crystal, space group, functional, remark, ΔH_f [eV atom⁻¹]
tetragonal Cr3MnGaSn, No. 99, r2SCAN, -, 0.3
trigonal InGa3Se4, No. 156, r²SCAN+D3(BJ), -, -0.7
cubic CuInCr4S8, No. 216, LDA, doubtful: it includes the strain energy of another functional's geometry, -0.7
tetragonal ZnPbBi2, No. 123, PBEsol, -, 0.1